Simulation summary

cubic indium(III) oxide, Ir_In, charge +3, spin 3/2, on the In site with 6 O at a mean 2.18 Å, about S6 symmetry, nucleus: In with 6 O at 2.11 to 2.27 Å, 3.88 Å from the atom with the most spin, mean of 6 alike by HSE (remark: the isotropic part lacks core polarization) => indium-115 isotropic HFC constant -7.29 MHz, axial hyperfine parameter b for indium-115 (with A∥ = a + 2b) 0.56 MHz